Calculated properties

formula, symmetry, functional, electronic DOS in a window of about ±0.4 eV centered on the Fermi energy [states/eV per atom], electron spin polarization in an energy window around E_F [%], highest spin moment of any atom [μB]
orthorhombic Co2PtCu5, "Cmmm, no. 65", r²SCAN+rVV10, 0.551, -48.41, 2.032